hexagonal CrMoSe<sub>4</sub> (P-6m2, hexagonal), temperature: 600 K / r2SCAN+rVV10 / median heat-carrier speed in the most thermally conductive direction 2.3 km s⁻¹ / median relaxation time of heat-carrying phonons along the highest-κ direction 12 ps
monoclinic AgCuPtO<sub>4</sub> (C2/m, monoclinic), temperature: 300 K / r2SCAN / median heat-carrier speed in the most thermally conductive direction 2.1 km s⁻¹ / median relaxation time of heat-carrying phonons along the highest-κ direction 10 ps
orthorhombic LaCrOS<sub>2</sub> (Pnma, orthorhombic), temperature: 300 K / r2SCAN / median heat-carrier speed in the most thermally conductive direction 1.9 km s⁻¹ / median relaxation time of heat-carrying phonons along the highest-κ direction 7.6 ps
trigonal K<sub>2</sub>LiCoH<sub>6</sub> (P-3m1, trigonal), temperature: 300 K / r2SCAN / median v<sub>g</sub> of heat-carrying phonons along the direction of lowest κ 1.8 km s⁻¹ / median lifetime of heat-carrying phonons along the direction of lowest thermal conductivity 8.7 ps
YMoN3 (P21/m), at 600 K / r2SCAN / median heat-carrier speed in the most thermally conductive direction 2.8 km s⁻¹ / median relaxation time of heat-carrying phonons along the highest-κ direction 5.6 ps
orthorhombic Al<sub>5</sub>P<sub>3</sub>Se<sub>3</sub> (Pmm2, orthorhombic), temperature: 300 K / r2SCAN / median heat-carrier speed in the most thermally conductive direction 2.2 km s⁻¹ / median relaxation time of heat-carrying phonons along the highest-κ direction 19 ps
rhombohedral TlAcI (R-3m, rhombohedral), temperature: 600 K / r2SCAN+rVV10 / median v<sub>g</sub> of heat-carrying phonons along the direction of lowest κ 0.54 km s⁻¹ / median lifetime of heat-carrying phonons along the direction of lowest thermal conductivity 23 ps
monoclinic AgZnPdF<sub>6</sub> (C2/c, monoclinic), temperature: 300 K / r2SCAN / median heat-carrier speed in the most thermally conductive direction 1.3 km s⁻¹ / median relaxation time of heat-carrying phonons along the highest-κ direction 3.7 ps